amorphous SiO2 with 4.1 OH per nm², reaction O-[C3H9Si]* + MoOCl4 → O-MoCl4(O[C3H9Si])* at a full inhibitor layer of (dimethylamino)trimethylsilane (bound by SiMe3(NMe2) + H* → SiC3H9* + C2H7N; 2.8 per nm²), 1.45 nm² cell
functional: r2SCAN+rVV10
remark: not checked against measurements; one patch of a glass that a learned potential made; the slab has a lower form
transition-state energy relative to the separated reactants: 1.44 eV
activation energy from the adsorbed state: 1.94 eV
reaction energy to the adsorbed products, relative to the separated reactants: -0.03 eV